Computed values

HSE06 predicts that hexagonal MoNi2 (P6/mmm) (remark: doubtful: it includes the strain energy of another functional's geometry) has an enthalpy of formation of 0.13 eV/atom.

r2SCAN-L predicts that tetragonal Sc5Ir4Pd (P4/mmm) (remark: doubtful: it includes the strain energy of another functional's geometry) has an enthalpy of formation of -1.07 eV/atom.

r2SCAN+rVV10 predicts that tetragonal LaY5Al4 (P4/mmm) has an enthalpy of formation of -0.37 eV/atom.

r2SCAN+SOC gives orthorhombic Ca3RhCu (Pmmn) (remark: doubtful: it includes the strain energy of another functional's geometry) an enthalpy of formation of -0.22 eV/atom.

r2SCAN predicts that monoclinic TiAu9 (C2/m) has an enthalpy of formation of -0.14 eV/atom.

HSE06 predicts that orthorhombic ordered Sn0.5Ge0.5N (Ima2) (remark: doubtful: it includes the strain energy of another functional's geometry) has an enthalpy of formation of 0.09 eV/atom.

WC predicts that Zn2HfO4 (C2/m) has an enthalpy of formation of -2.37 eV/atom.

r2SCAN gives orthorhombic MgNi2As (Cmcm) an enthalpy of formation of -0.34 eV/atom.

r2SCAN+D3(BJ) predicts that Ba2Pt2Al (R-3m) has an enthalpy of formation of -0.79 eV/atom.

mBEEF gives BaSr2Pb2Nb4O15 (P3m1) (remark: doubtful: it includes the strain energy of another functional's geometry) an enthalpy of formation of -2.83 eV/atom.

HSE06 gives trigonal Ga4B2As3Sb3 (P3m1) (remark: doubtful: it includes the strain energy of another functional's geometry) an enthalpy of formation of 0.11 eV/atom.

PBEsol gives trigonal WMoCrC3 (P3m1) an enthalpy of formation of -0.15 eV/atom.